Calculated properties

At the r2SCAN + transition-state theory with a kT/h prefactor level, a regular Ga-O bond near the interface of Al2O3 on GaN(0001) (0.1 Å into the amorphous Al2O3 from interface 1, the Ga face, (0001), of GaN against Al2O3, total charge 0, reaction: Ga-O + H2 → Ga-H + H-O) (remark: one path at one site in one model; not checked against measurements) shows a log10(k$_{f}$/s⁻¹) with zero-point energy correction at 125 °C of 2.5 and a log10(k$_{f}$/s⁻¹) with zero-point energy correction at 400 °C of 7.0.

At the DFT-r2SCAN level, polar orthorhombic (Pca21) ZrO$_{2}$ with Al on 6.25% of the cation sites and compensating vacancies on 1.56% of the O sites ((111) film biaxially strained by +1%, one Zr$_{30}$Al$_{2}$O$_{63}$ SQS, P reversal in 32 f.u., lowest path found, path unconstrained) (remark: not checked against measurements) shows a ferroelectric switching barrier of 22.9 meV per formula unit.

At the HSE06 (relaxed in HSE06) level, H_i in amorphous InGaZnO$_{4}$ with a low mass density of 5.53 g/cm³ (E$_{F}$ − E$_{CBM}$ = 0, Δμ = 0 with respect to ½H$_{2}$) (remark: a learned potential made the glass; the activation energy is too high, to judge by measurements) shows a std. dev. over samples of the combined lowest formation energy and long-range migration barrier, charge +1 of 0.10 eV.

At the HSE06 on r2SCAN geometries level, an O atom (bonded to 3 Ga; 2.45 Å from the defect) at interstitial H (charge +1; as a hydroxyl; nearest metals Ga at 2.5 Å, In at 2.7 Å, Zn at 2.7 Å, In at 2.9 Å and Ga at 2.9 Å) in amorphous In-Ga-Zn-O (In:Ga:Zn = 1:2:1) (remark: such values missed their lab check; a learned potential made the glass) shows a C_Q (e²qQ/h) of ¹⁷O of 5.39 MHz.

At the ωB97M-V/C-PCM//B3LYP-D4 level, the aqueous cleavage of the Hf-O bond of Hf(OH)3-OY(OH)2(H2O) (a cluster model of doped or mixed HfO2) by OH⁻ (3 further explicit waters, etchant at 1 mol/L, hydrolysis) (remark: this method missed its lab check; the change with temperature is unreliable; the metal has fewer neighbors than in many solids, so may react far more easily than its film; the metal may hold too few waters; ωB97M-V's barriers on metals are below measured ones; forms with a further bridge, which can be much lower, were left out) shows a log10 k (Eyring, per bond, k in s⁻¹, 80 °C, 1 M etchant) of 0.7.

At the DD-r2SCAN level, Mn at an interstitial site in diamond cubic Si (total magnetization (μB): 5 for q = +2, 4 for q = +1) (remark: such barriers missed their lab check, and real ones can be far lower) shows a Marcus barrier for conduction-band electron capture by the +2 charge state of 1.95 eV, an E$_{b}$,p (classical, CC diagram, q = +1 before capture) of 0.16 eV and a Marcus activation energy for hole capture by the defect in charge state +1 of 0.17 eV.

At the r2SCAN+rVV10 level, an isolated Co atom on suspended defect-free single-layer 2H-WSe$_{2}$, strained 2% biaxially in tension (remark: this method missed its lab check) shows an E$_{bind}$ at the most favourable binding site, free-atom reference, positive when bound of 2.14 eV, a transition-state energy for penetration relative to the free atom of -1.17 eV, a lowest-energy-site energy with respect to bulk cobalt of 2.75 eV and a transition-state energy for passing through the sheet, relative to bulk Co of 3.73 eV.

According to LAK with a full core hole on r2SCAN geometries, an O atom (neighbours Ga at 1.91 Å (which has 4 O), In at 2.16 Å (5 O), In at 2.18 Å (6 O), In at 2.33 Å (6 O); 2.5 Å from the defect) at an O vacancy (charge 0; the missing O was bonded to 3 In and 1 Ga; nearest metals In at 2.1 Å, In at 2.1 Å, Ga at 2.2 Å, In at 2.4 Å and In at 2.6 Å) in amorphous In-Ga-Zn-O (In:Ga:Zn = 3:1:1) (spectral broadening 1 eV, measured ZnO peak used as the energy calibration standard) (remark: such values missed their lab check; a learned potential made the glass; it may ionize in a larger cell) has a leading-edge position of the O K-edge XAS at σ$_{abs}$ = 0.25 Mb of 531.81 eV, an absorption-weighted mean photon energy ⟨E⟩ at the O K edge from 528 to 548 eV of 538.46 eV, a position of the 1st of 4 absorption peaks at the O K edge of 534.2 eV, an energy of the 2nd of 4 maxima in the oxygen K-edge X-ray absorption spectrum of 538.5 eV, a position of the 3rd of 4 oxygen K-edge X-ray absorption peaks of 540.4 eV and an O K-edge NEXAFS peak position (4th of 4) of 546.2 eV.

At the DFT-r2SCAN level, cubic Pd$_{3}$TlH (Pm$\bar{3}$m) (structure optimized with r2SCAN) shows a G/A (ballistic) across (001) of 0.151 ×10¹⁵ S/m², a G/A (ballistic) across (110) of 0.154 ×10¹⁵ S/m² and a G/A (ballistic) across (111) of 0.157 ×10¹⁵ S/m².

According to harmonic transition-state theory on r2SCAN+rVV10//rev-vdW-DF2, *CoCl$_{2}$ → *CoCl + *Cl on the Al/Co-terminated CoAl(110) facet (remark: the same calculation in rev-vdW-DF2 missed its lab check on barriers; the energy of spin polarization is rev-vdW-DF2's; may be off by tenths of an eV, from the treatment of spin; may be too high, as its change with spin is borrowed; it probably has a faster way to split; no saddle was found on the path; the slab's lower magnetic state isn't used) has a log10 k$_{fwd}$ (s⁻¹) at 200 °C of 11.3, a log10 k$_{fwd}$ (s⁻¹) at 300 °C of 11.8 and a log10 k$_{fwd}$ (s⁻¹) at 400 °C of 12.2.

According to BEEF-vdW on rescaled rev-vdW-DF2 geometries, Si in place of one Ti atom 1.0 Å below the Si-terminated C49-TiSi2(021) surface (axes a < c < b) (remark: the same calculation in rev-vdW-DF2 missed its lab check on pure metals; the real surface would probably be partly covered by its own adatoms) has a substitution energy E$_{sub}$ (Si on the Ti site, elemental solid reference states) of 2.74 eV.

At the r2SCAN+rVV10 level, 6-atom Ru nucleus on a Mo(110) substrate (most stable isomer not lying flat on the surface) shows a minimum Ru–Ru distance within the cluster of 2.47 Å, a shortest interatomic distance to Mo in the surface of 2.35 Å, a total Bader charge of the cluster of -2.10 e, a Hirshfeld-partitioned net spin moment on the supported cluster of 2.1 Bohr magnetons and a binding energy of the cluster to the surface, relative to the free cluster in the same frozen geometry (positive if bound) of 20.51 eV.

At the CCSD(T)//ωB97X-D3(BJ) level, the gas-phase dissociative ionization e⁻ + MoSF4 → MoSF3⁺ + F + 2 e⁻ (remark: not checked against measurements; some of this molecule's thresholds have a large triples correction) shows a thermodynamic energy threshold E$_{thr}$ at 0 K of 12.94 eV.

According to RPBE//r2SCAN+rVV10, the reaction EtOH → OEt* + H* (by O-H scission; EtOH = ethanol) on clean tungsten (110) surface (surface cell area 1.13 nm²) (remark: not checked against measurements) has an adsorbed-product state energy with respect to the isolated reactants of -1.42 eV.

At the DFT-r2SCAN level, an O atom (bonded to 2 Ga and 2 Zn; 3.52 Å from the defect) at interstitial H (charge -1; as a hydroxyl; nearest metals Zn at 2.5 Å, Zn at 2.6 Å, Zn at 2.7 Å, Ga at 2.8 Å and Ga at 2.8 Å) in amorphous In-Ga-Zn-O (In:Ga:Zn = 1:3:6) (remark: not checked against measurements; a learned potential made the glass; metals trap two of the electrons, and in HSE06 such forms are almost never as stable as charge +1; without the cell's charged background, about 0.2 eV higher per unit of positive charge; with the core hole its sign may differ) shows a ΔE$_{B}$(O 1s, initial state) with respect to the pristine-film O average of 0.27 eV and a defect-induced initial-state shift in the O 1s binding energy of the same atom of 0.09 eV.

According to transition-state theory on CCSD(T)//PBE0-D3(BJ) with Lindemann falloff, the gas-phase reaction AlH(CH3)F → AlF + CH4 (remark: the same calculation in ωB97M-V missed its lab check on main-group rates) has a log10 of the first-order rate constant in s⁻¹ at 300 °C under 100 Pa of N$_{2}$ of -18.3.